DFT results

PBEsol run on LaRuPdSi2 (I-4m2), (100) surface, 12.3 Å film finished: surface energy = 1.7 J/m2